First-principles data

r2SCAN+rVV10 predicts that cesium tetraiodogallate (I-4, tetragonal) has an electron mass (in the ab plane) of 0.93 m_e and an electron mass (along c) of 1.3 m_e. r2SCAN+U gives MnSnO4 (Cmmm) an electron mass (along a) of 0.37 m_e, an electron mass (along b) of 0.71 m_e and an electron mass (along c) of 0.72 m_e. r2SCAN+rVV10 predicts that tetragonal potassium hexachlororhenate (P4/mnc, tetragonal) has an electron mass (in the ab plane) of 1.3 m_e. r2SCAN+rVV10 gives C30H32N2 (P-1, triclinic) an electron mass (at 2° from the normal to the bc plane) of 2.1 m_e, an electron mass (at 6° from c) of 5.4 m_e and an electron mass (at 6° from the normal to the ac plane) of 13 m_e. r2SCAN+U gives SrAcCrO4 (I4mm, tetragonal) an electron mass (in the ab plane) of 0.51 m_e and an electron mass (along c) of 0.87 m_e. r2SCAN predicts that Hg3AsS4Br (P6_3mc, hexagonal) has an electron mass (in the ab plane) of 0.26 m_e and an electron mass (along c) of 1.9 m_e. r2SCAN+rVV10 predicts that RbOsCl6 (R-3m, rhombohedral) has an electron mass (in the ab plane) of 30 m_e and an electron mass (along c) of 28 m_e. r2SCAN gives Ba2CuO2F (R-3m, rhombohedral) an electron mass (in the ab plane) of 1.0 m_e and an electron mass (along c) of 1.6 m_e. r2SCAN+rVV10 predicts that Rb2NaZnCl5 (Cmc2_1, orthorhombic) has an electron mass (along a) of 0.32 m_e, an electron mass (along c) of 0.73 m_e and an electron mass (along b) of 1.2 m_e. r2SCAN gives PrGdCu2O2S2 (P4mm, tetragonal) an electron mass (in the ab plane) of 0.36 m_e and an electron mass (along c) of 0.62 m_e. r2SCAN predicts that Ac2(CN2)Se2 (C2/m, monoclinic) has an electron mass (along b) of 1.0 m_e, an electron mass (at 18° from the normal to the bc plane) of 1.2 m_e and an electron mass (at 18° from c) of 2.2 m_e. r2SCAN+rVV10 gives C13H13NO3 (P-1, triclinic) an electron mass (at 3° from [110]) of 2.0 m_e and an electron mass (at 11° from [1−10]) of 30 m_e. r2SCAN+U predicts that Ag2MnF8 (C2/m) has an electron mass (along c) of 4.4 m_e and an electron mass (along b) of 17 m_e. r2SCAN predicts that YCuSe2 (Pnma) has an electron mass (along b) of 0.31 m_e, an electron mass (along c) of 3.6 m_e and an electron mass (along a) of 3.8 m_e. r2SCAN predicts that Cs3Na(O2)4 (I-42m) has an electron mass (in the ab plane) of 16 m_e and an electron mass (along c) of 14 m_e. r2SCAN+rVV10 predicts that NaLiSnAs2 (C2/m, monoclinic) has an electron mass (along b) of 0.046 m_e, an electron mass (at 16° from [101]) of 0.11 m_e and an electron mass (at 10° from [10−1]) of 0.30 m_e. r2SCAN+U+rVV10 predicts that CoMn2O6 (C2/m, monoclinic) has an electron mass (along b) of 0.71 m_e, an electron mass (at 2° from a) of 1.2 m_e and an electron mass (at 2° from the normal to the ab plane) of 2.4 m_e. r2SCAN+rVV10 predicts that CdCl2-type cadmium bromide has an electron mass (in the ab plane) of 0.29 m_e and an electron mass (along c) of 0.31 m_e. r2SCAN gives Na3Tl(PO4)2 (C2/m, monoclinic) an electron mass (along b) of 0.56 m_e, an electron mass (at 8° from the normal to the bc plane) of 0.93 m_e and an electron mass (at 8° from c) of 1.1 m_e. r2SCAN predicts that KCu4AsS4 (P2_1, monoclinic) has an electron mass (along b) of 0.97 m_e, an electron mass (at 13° from a) of 1.1 m_e and an electron mass (at 13° from the normal to the ab plane) of 2.0 m_e. r2SCAN predicts that GaAmO3 (P6_3/mmc, hexagonal) has an electron mass (in the ab plane) of 0.36 m_e and an electron mass (along c) of 0.89 m_e. r2SCAN predicts that RaSrTa2O7 (Immm) has an electron mass (along b) of 0.33 m_e and an electron mass (along a) of 0.34 m_e. r2SCAN gives sodium hexatitanate (C2/m, monoclinic) an electron mass (at 2° from a) of 5.2 m_e and an electron mass (along b) of 8.7 m_e. r2SCAN+rVV10 predicts that Fr2FeSe2 (Ibam, orthorhombic) has an electron mass (along c) of 2.2 m_e, an electron mass (along b) of 16 m_e and an electron mass (along a) of 20 m_e. r2SCAN+rVV10 gives Tl3NpCl6 (P2_1/c, monoclinic) an electron mass (along b) of 19 m_e, an electron mass (at 13° from the normal to the ab plane) of 20 m_e and an electron mass (at 13° from a) of 25 m_e. r2SCAN+rVV10 gives C20H17ClN2O4 (P1, triclinic) an electron mass (at 7° from [11−1]) of 8.3 m_e and an electron mass (at 13° from [111]) of 40 m_e. r2SCAN gives K3Tl3MnO8 (R-3m, rhombohedral) an electron mass (in the ab plane) of 0.37 m_e and an electron mass (along c) of 0.74 m_e. r2SCAN predicts that Y2OS2 (P21/c) has an electron mass (along b) of 1.4 m_e, an electron mass (at 9° from c) of 2.5 m_e and an electron mass (at 9° from the normal to the bc plane) of 13 m_e. r2SCAN+rVV10 predicts that C22H12Cl2N2O (P-1, triclinic) has an electron mass (at 7° from [1−10]) of 2.5 m_e, an electron mass (at 24° from [11−1]) of 12 m_e and an electron mass (at 18° from c) of 15 m_e. r2SCAN+rVV10 predicts that VO3 (C2/m, monoclinic) has an electron mass (along b) of 2.3 m_e and an electron mass (along a) of 4.7 m_e. r2SCAN gives KTl2PuF6 (C2/m, monoclinic) an electron mass (at 5° from the normal to the bc plane) of 0.35 m_e, an electron mass (along b) of 0.78 m_e and an electron mass (at 5° from c) of 0.84 m_e. r2SCAN predicts that K5Tl(CO3)Se3 (P-1, triclinic) has an electron mass (at 2° from b) of 0.60 m_e, an electron mass (at 15° from [10−1]) of 0.77 m_e and an electron mass (at 25° from the normal to the bc plane) of 1.1 m_e.